| Crystal | Space group | Functional | Result |
|---|---|---|---|
| tetragonal Sr2Ir4Sn3Sb | #115 | DFT (r2SCAN) | magnitude of CQ(Sb) 152 MHz; position of the highest-frequency peak in the antimony NQR spectrum 45.5 MHz |
| CaB2O4-I | - | DFT (r2SCAN) | magnitude of CQ(B) 2.53 MHz; position of the highest-frequency peak in the boron NQR spectrum 1.32 MHz |
| CrTiTe4 | P2/m | r²SCAN+rVV10 | magnitude of CQ(Ti) 16.5 MHz; position of the highest-frequency peak in the titanium NQR spectrum 3.52 MHz |
| monoclinic BiScIn2S6 | #11 | r²SCAN+rVV10 | magnitude of CQ(Sc) 12.8 MHz; position of the highest-frequency peak in the scandium NQR spectrum 2.66 MHz |
| orthorhombic Y3RuPt2In2Sn | #38 | DFT (r2SCAN) | magnitude of CQ(In) 78.6 MHz; position of the highest-frequency peak in the indium NQR spectrum 12.8 MHz; principal component of the electric field gradient at the tin site -2.31 ×10²¹ V/m²; tin electric field gradient (EFG) asymmetry parameter 0.67 |
| orthorhombic La2Pd4Ga5 | #69 | DFT (r2SCAN) | magnitude of CQ(Pd) 51.6 MHz; position of the highest-frequency peak in the palladium NQR spectrum 14.8 MHz |
| orthorhombic SrMgIn | #62 | DFT (r2SCAN) | magnitude of CQ(Mg) 2.63 MHz; position of the highest-frequency peak in the magnesium NQR spectrum 0.782 MHz; principal component of the electric field gradient at the indium site 6.18 ×10²¹ V/m²; indium electric field gradient (EFG) asymmetry parameter 0.50; magnitude of CQ(In) 115 MHz; position of the highest-frequency peak in the indium NQR spectrum 18.8 MHz |
| ScInSnI6 | P312 | r²SCAN+rVV10 | magnitude of CQ(I) 409 MHz; position of the highest-frequency peak in the iodine NQR spectrum 122 MHz |
| tetragonal LaOF | #129 | DFT (r2SCAN) | magnitude of CQ(O) 0.091 MHz; position of the highest-frequency peak in the oxygen NQR spectrum 0.027 MHz; principal component of the electric field gradient at the fluorine site -0.033 ×10²¹ V/m²; fluorine electric field gradient (EFG) asymmetry parameter 0.00 |
| tetragonal Ta2Rh2InSb | #122 | DFT (r2SCAN) | magnitude of CQ(Sb) 16.8 MHz; position of the highest-frequency peak in the antimony NQR spectrum 5.03 MHz |
| orthorhombic CaPdGa2Al | #44 | DFT (r2SCAN) | magnitude of CQ(Pd) 56.1 MHz; position of the highest-frequency peak in the palladium NQR spectrum 14.9 MHz; principal component of the electric field gradient at the aluminum site 1.31 ×10²¹ V/m²; aluminum electric field gradient (EFG) asymmetry parameter 0.62; magnitude of CQ(Al) 4.66 MHz; position of the highest-frequency peak in the aluminum NQR spectrum 1.31 MHz |
| rhombohedral PuZrAs2 | #166 | DFT (r2SCAN) | magnitude of CQ(As) 4.18 MHz; position of the highest-frequency peak in the arsenic NQR spectrum 2.09 MHz |
| Sc3Ni2Ag3 | P-62m | DFT (r2SCAN) | magnitude of CQ(Ni) 19.7 MHz; position of the highest-frequency peak in the nickel NQR spectrum 9.83 MHz; principal component of the electric field gradient at the silver site 10.2 ×10²¹ V/m²; silver electric field gradient (EFG) asymmetry parameter 0.20 |
| tetragonal MnCrGeO6 | #102 | r²SCAN+U | magnitude of CQ(Cr) 34.5 MHz; position of the highest-frequency peak in the chromium NQR spectrum 17.4 MHz; principal component of the electric field gradient at the germanium site -2.04 ×10²¹ V/m²; germanium electric field gradient (EFG) asymmetry parameter 0.28; magnitude of CQ(Ge) 9.65 MHz; position of the highest-frequency peak in the germanium NQR spectrum 1.60 MHz |
| trigonal Rb2GeF6 | #164 | DFT (r2SCAN) | magnitude of CQ(Ge) 4.32 MHz; position of the highest-frequency peak in the germanium NQR spectrum 0.720 MHz; principal component of the electric field gradient at the fluorine site 13.3 ×10²¹ V/m²; fluorine electric field gradient (EFG) asymmetry parameter 0.08 |
| triclinic C14H30CoN2O16 | #2 | r²SCAN+U+rVV10 | magnitude of CQ(Co) 114 MHz; position of the highest-frequency peak in the cobalt NQR spectrum 23.8 MHz |
| tetragonal Sr8Bi4H2O | #139 | r²SCAN+rVV10 | magnitude of CQ(H) 0.0018 MHz; position of the highest-frequency peak in the hydrogen NQR spectrum 0.0013 MHz |
| monoclinic Sc8Co2Ru | #12 | DFT (r2SCAN) | magnitude of CQ(Ru) 61.3 MHz; position of the highest-frequency peak in the ruthenium NQR spectrum 17.1 MHz |
| monoclinic Ti(AsO4)F | #15 | DFT (r2SCAN) | magnitude of CQ(As) 22.6 MHz; position of the highest-frequency peak in the arsenic NQR spectrum 12.9 MHz; principal component of the electric field gradient at the fluorine site 9.89 ×10²¹ V/m²; fluorine electric field gradient (EFG) asymmetry parameter 0.27 |
| SrIrCu | Imma | DFT (r2SCAN) | magnitude of CQ(Cu) 36.5 MHz; position of the highest-frequency peak in the copper NQR spectrum 18.3 MHz |
| cubic Cs3Eu4Cl12 | #204 | r²SCAN+rVV10 | magnitude of CQ(Eu) 92.3 MHz; position of the highest-frequency peak in the europium NQR spectrum 27.7 MHz; principal component of the electric field gradient at the chlorine site 3.36 ×10²¹ V/m²; chlorine electric field gradient (EFG) asymmetry parameter 0.20; magnitude of CQ(Cl) 6.63 MHz; position of the highest-frequency peak in the chlorine NQR spectrum 3.34 MHz |
| orthorhombic CsRbGa2As2O7 | #44 | DFT (r2SCAN) | magnitude of CQ(Rb) 16.8 MHz; position of the highest-frequency peak in the rubidium NQR spectrum 8.48 MHz; principal component of the electric field gradient at the gallium site -2.69 ×10²¹ V/m²; gallium electric field gradient (EFG) asymmetry parameter 0.07; magnitude of CQ(Ga) 11.1 MHz; position of the highest-frequency peak in the gallium NQR spectrum 5.57 MHz |
| orthorhombic CsLiPu2S4 | #63 | r²SCAN+rVV10 | magnitude of CQ(Li) 0.070 MHz; position of the highest-frequency peak in the lithium NQR spectrum 0.036 MHz |
| hexagonal AuGaO2 | #194 | DFT (r2SCAN) | magnitude of CQ(O) 2.67 MHz; position of the highest-frequency peak in the oxygen NQR spectrum 0.800 MHz |